Calculated properties

Compound & Case & Functional & Remark & Initial-state contribution to the In 1s binding energy shift from the average over In atoms in the defect-free film [eV] & In 1s binding energy shift in the initial-state approximation, relative to the same atom without the defect [eV] \\
\hline
amorphous InGaO_x (In/Ga = 2/1) & In atom (bonded to 5 O; 2.52 Å from the defect) at interstitial H (charge -1; as H on metal; nearest metals Ga at 1.6 Å, In at 2.5 Å, In at 2.8 Å, In at 3.0 Å and Ga at 3.2 Å) & DFT-r2SCAN & not checked against measurements; a learned potential made the glass; usually not the lowest form at this charge; without the cell's charged background, about 0.2 eV higher per unit of positive charge; with the core hole its sign may differ & 0.10 & -0.11 \\
amorphous InZnO_x (In/Zn = 5/1) & In atom (bonded to 5 O; to 6 O without the defect; 2.44 Å from the defect) at an O vacancy (charge +2; the missing O was bonded to 3 In; nearest metals In at 2.2 Å, In at 2.4 Å, In at 2.7 Å, Zn at 2.9 Å and In at 3.4 Å) & DFT-r2SCAN & not checked against measurements; a learned potential made the glass; without the cell's charged background, about 0.2 eV higher per unit of positive charge; with the core hole its sign may differ & 0.22 & 0.78 \\
amorphous InZnO_x (In/Zn = 2/1) & In atom (neighbours O at 2.06, 2.10, 2.16 and 2.20 Å; H at 1.92 Å; nearest metal Zn at 2.93 Å; 1.92 Å from the defect) at an O vacancy holding one H (charge +1; as H on metal; the missing O was bonded to 3 In and 1 Zn; nearest metals In at 2.1 Å, Zn at 2.4 Å, In at 2.6 Å, In at 2.7 Å and In at 3.0 Å) & DFT-r2SCAN & not checked against measurements; a learned potential made the glass; includes a lasting rearrangement of the glass; without the cell's charged background, about 0.2 eV higher per unit of positive charge; with the core hole its sign may differ & 0.31 & 0.59 \\